First-principles data

[DFT-PBEsol] α-cristobalite SiO2(101) with 4.9 single silanols per nm², band of the Si-O stretch of OH bonded to Hf and Si (mixed with the torsion of OH bonded to Si; 2 modes per cell) at the reacting site after the step O-HfCl3* + H2O → O-HfCl2(OH)* + HCl (earlier: HfCl4 binds at O-H and loses Cl as HCl), 1.6 nm² cell (remark: not checked against measurements; the product may have lower forms; rough, from few k-points): infrared intensity (per cell, summed over both in-plane directions) = 330 km/mol